{"formula": "SiH₂I₂* → SiH₂I* + I* on Cl-precovered, Si-terminated Mo₃Si(110) (8.9 Cl/nm²)", "case": "1.35 nm² cell", "xc": "rev-vdW-DF2", "remark": "not checked against measurements; it may split as it lands; the layer rearranges into a higher form than its reference, and a lower one may exist", "ΔE_r (each adsorbed species calculated separately) [eV]": 1.44}
{"formula": "gaseous Si(NEt2)(OMe)3", "case": "name: (diethylamino)trimethoxysilane", "xc": "G0W0@ωB97X-D3(BJ)//ωB97X-D3(BJ)", "remark": "not checked against measurements", "IE of occupied level 23, numbered from the top with degenerate levels merged [eV]": 20.8, "IE of occupied level 24, numbered from the top with degenerate levels merged [eV]": 22.4, "IE of occupied level 25, numbered from the top with degenerate levels merged [eV]": 23.1, "IE of occupied level 26, numbered from the top with degenerate levels merged [eV]": 24.3, "IE of occupied level 27, numbered from the top with degenerate levels merged [eV]": 27.7, "IE of occupied level 28, numbered from the top with degenerate levels merged [eV]": 30.8}
{"formula": "Si₃Ge in the P-4m2 structure with 6.25% substitution of Ge by Ti (7.5×10²⁰ cm⁻³)", "case": "ordered alloy, periodic array of neutral dopants, at the undoped r2SCAN lattice, no spin-orbit coupling", "xc": "TASK on r²SCAN geometries", "remark": "not checked against measurements", "VBM energy of the doped crystal relative to the pristine VBM, after alignment at the host cores [eV]": -0.134, "spectral weight P_Km(k) of the valence band edge state [%]": 89, "fraction of the valence band edge state on titanium [%]": 13}
{"formula": "aqueous AlCl₂(H₂O)-PH₂ + HF reaction (Al–P cleavage, AlP cluster model)", "case": "3 further explicit waters, etchant at 1 mol/L, a path on which the metal first binds the new group", "xc": "LC-ωPBE-D3(BJ)/SMD//B3LYP-D4", "remark": "this method missed its lab check; in ωB97M-V/SMD it lies below a neighboring minimum, so is no barrier from that side; includes the metal's uptake of water; the metal may hold too few waters", "ΔG(separated reactants → Al-P cleavage TS3) at 25 °C [kJ mol⁻¹]": -97.2}
{"formula": "Al₇BN₈", "sg": "Cm, monoclinic", "case": "Ni substituting for Al, an ordered alloy, on the 4b site with 4 N neighbours at a mean 1.90 Å", "xc": "DFT-HSE06", "shortest Ni–N separation, defect charge -1 [Å]": 1.96, "off-centre displacement of the Ni atom at charge -1 [Å]": 0.09, "shortest Ni–N separation, defect charge -2 [Å]": 2.02, "off-centre displacement of the Ni atom at charge -2 [Å]": 0.26, "shortest Ni–N separation, defect charge -3 [Å]": 1.94, "off-centre displacement of the Ni atom at charge -3 [Å]": 0.61}
{"formula": "monoclinic HfO₂", "case": "Al substituting for Hf complexed with Al substituting for Hf, net spin 1 μB at charge +1 and 0 μB at charge 0", "xc": "DFT-HSE06", "remark": "the same atoms are lower as another defect", "offset ΔQ of the potential energy curve minima for charge states +1 and 0 [amu^½ Å]": 3.48, "largest atom displacement on changing charge state, +1/0 [Å]": 0.13}
{"formula": "bare, unpassivated (1̄11) surface of the monoclinic polymorph of ZrO₂", "case": "surface Zr atom (bonded to 6 O, and to N of the adsorbate; 1.1 Å below the adsorbate-free surface's top heavy atom) beside intact adsorbed NH3, coverage 0.75 per nm²", "xc": "r²SCAN ΔSCF on r²SCAN+rVV10 geometries", "remark": "its lab check passed, but had no case like this; less sure for a transition metal in a compound", "Zr 3d5/2 BE shift from the substrate signal [eV]": 0.19, "initial-state component of the Zr 3d5/2 binding energy shift with respect to the substrate line [eV]": 0.12, "final-state contribution to the Zr 3d5/2 core-level shift relative to the substrate peak [eV]": 0.07}
{"formula": "amorphous In-Zn oxide (In:Zn = 2:1)", "case": "O atom (bonded to 4 In at 2.16 to 2.43 Å), defect-free, quenched sample 3", "xc": "LAK on r²SCAN geometries", "remark": "such values missed their lab check; a learned potential made the glass", "¹⁷O C_Q [MHz]": 1.80}
{"formula": "3C-SiC", "sg": "F-43m", "case": "Cu on Si's site, net spin 2 μB at charge +1 and 3 μB at charge 0", "xc": "DFT-r2SCAN", "remark": "the spin is unsure", "offset ΔQ of the potential energy curve minima for charge states +1 and 0 [amu^½ Å]": 0.43, "largest atom displacement on changing charge state, +1/0 [Å]": 0.03}
{"formula": "gaseous InCl3(thf)", "case": "name: trichloro(tetrahydrofuran)indium", "xc": "G0W0@ωB97X-D3(BJ)//ωB97X-D3(BJ)", "remark": "not checked against measurements", "IE of occupied level 14, numbered from the top with degenerate levels merged [eV]": 21.0, "IE of occupied level 15, numbered from the top with degenerate levels merged [eV]": 23.6, "IE of occupied level 16, numbered from the top with degenerate levels merged [eV]": 23.7, "IE of occupied level 17, numbered from the top with degenerate levels merged [eV]": 24.2, "IE of occupied level 18, numbered from the top with degenerate levels merged [eV]": 25.1, "IE of occupied level 19, numbered from the top with degenerate levels merged [eV]": 25.4}
{"formula": "a-InGaZnO₄ obtained at a quenching rate of 270 K ps⁻¹", "case": "O atom (neighbours Ga at 1.84 Å (which has 4 O), Zn at 1.97 Å (4 O), In at 2.08 Å (6 O)), defect-free, quenched sample 6, 1 eV broadening, energy scale calibrated to ZnO's measured peak", "xc": "r²SCAN with half a core hole", "remark": "such values missed their lab check; a learned potential made the glass", "photon energy at which the O K-edge absorption cross section first reaches 0.25 Mb [eV]": 531.73, "intensity-weighted mean energy of the O K-edge absorption (528–548 eV) [eV]": 539.19, "E_peak (O K-edge XAS, peak 1 of 3) [eV]": 534.4, "O K-edge XAS peak position (peak 2 of 3) [eV]": 538.0, "position of the 3rd of 3 oxygen K-edge X-ray absorption peaks [eV]": 544.6}
{"formula": "gallium zinc oxide (amorphous, 1 Ga per 1 Zn)", "case": "Zn atom (bonded to 4 O at 1.93 to 2.09 Å), defect-free, quenched sample 7", "xc": "r²SCAN with semicore states", "remark": "such values missed their lab check; a learned potential made the glass", "⁶⁷Zn quadrupolar coupling constant C_Q [MHz]": -15.4}